{"compound": "ordered Ta0.75Nb0.25Ge", "space_group": "Pmmm, orthorhombic", "method": "DFT-LDA", "remark": "doubtful: it includes the strain energy of another functional's geometry", "formation energy [eV/atom]": 0.02}
{"compound": "rock-salt molybdenum mononitride", "method": "optB88-vdW", "formation energy [eV/atom]": -0.25, "measured": "MoN (phase not stated): formation enthalpy = -70 kJ/mol"}
{"compound": "Li2SbNbO6", "space_group": "R-3, rhombohedral", "method": "DFT (PBE)", "formation energy [eV/atom]": -2.05}
{"compound": "YSc5N6", "space_group": "P-3m1", "method": "DFT (PBEsol)", "formation energy [eV/atom]": -2.03}
{"compound": "Cs2BaPbBr6", "space_group": "P4/mmm", "method": "MACE-MPA-0+D3(BJ) (machine-learned potential)", "formation energy [eV/atom]": -1.89}
{"compound": "InB5P6", "space_group": "Amm2, orthorhombic", "method": "optB88-vdW", "formation energy [eV/atom]": 0.25}
{"compound": "GeC5", "space_group": "P3m1, trigonal", "method": "PET-MAD-S 1.6 (machine-learned potential)", "formation energy [eV/atom]": 0.76}
{"compound": "barium titanium lead oxide Ba2TiPbO6", "space_group": "Amm2, orthorhombic", "method": "DFT (r2SCAN)", "remark": "doubtful: it includes the strain energy of another functional's geometry", "formation energy [eV/atom]": -2.68}
{"compound": "ordered Hf0.5Ti0.5WSi2", "space_group": "Pm, monoclinic", "method": "PET-OMat-S (machine-learned potential)", "formation energy [eV/atom]": -0.37}
{"compound": "Ba3LaAs2", "space_group": "Immm", "method": "MACE-MPA-0 (machine-learned potential)", "formation energy [eV/atom]": -0.83}
{"compound": "RuNbN2Br2", "space_group": "P-6m2, hexagonal", "method": "DFT (PBE)", "remark": "doubtful: it includes the strain energy of another functional's geometry", "formation energy [eV/atom]": 0.12}
{"compound": "tantalum aluminum carbide Ta3Al3C5", "space_group": "P6_3/mmc, hexagonal", "method": "DFT (PBEsol)", "formation energy [eV/atom]": -0.31}
{"compound": "Re3Co3Pt2", "space_group": "Amm2", "method": "DFT (PBEsol)", "formation energy [eV/atom]": -0.05}
{"compound": "mercury iron aluminum selenide HgFeAl4Se8", "space_group": "F-43m, cubic", "method": "DFT (PBEsol)", "formation energy [eV/atom]": -0.62}
{"compound": "gold tin sulfide Au2SnS3", "space_group": "Cc, monoclinic", "method": "DFT (PBEsol)", "remark": "doubtful: it includes the strain energy of another functional's geometry", "formation energy [eV/atom]": -0.13}
{"compound": "intermetallic Ag2CuSn", "space_group": "P2_1/m, monoclinic", "method": "PET-OMAD-S (machine-learned potential)", "formation energy [eV/atom]": 0.00}
{"compound": "calcium gold scandium oxide Ca2AuScO4", "space_group": "P4/mmm, tetragonal", "method": "MACE-MPA-0 (machine-learned potential)", "formation energy [eV/atom]": -2.26}
{"compound": "HfTa3N4", "space_group": "P-6m2", "method": "SCAN", "remark": "doubtful: it includes the strain energy of another functional's geometry", "formation energy [eV/atom]": -1.36}
{"compound": "copper zinc carbide CuZn7C2", "space_group": "P4/mmm, tetragonal", "method": "DFT-LDA", "formation energy [eV/atom]": 0.61}
{"compound": "intermetallic CuAl4", "space_group": "R-3m, rhombohedral", "method": "MACE-MPA-0 (machine-learned potential)", "formation energy [eV/atom]": -0.05}
{"compound": "ordered AlTa0.5Nb0.5O4", "space_group": "P2, monoclinic", "method": "r²SCAN+rVV10", "remark": "doubtful: it includes the strain energy of another functional's geometry", "formation energy [eV/atom]": -3.19}
{"compound": "HfMg2GeO6", "space_group": "R3, rhombohedral", "method": "DFT (PBE)", "formation energy [eV/atom]": -2.60}
{"compound": "LuTaO4", "space_group": "R-3m", "method": "DFT (PBE)", "formation energy [eV/atom]": -3.08}
{"compound": "Hg7Se2Te5", "space_group": "R3m, rhombohedral", "method": "DFT (PBE)", "formation energy [eV/atom]": -0.16}